| Crystal | Space group | Case | Method | Step in an electron's potential energy across the fault (going towards the cation face) [eV] |
|---|---|---|---|---|
| carborundum | F-43m | embedded four-layer slab with hexagonal stacking on (111), for the two interfaces together | PBEsol on r²SCAN geometries | 0.488 |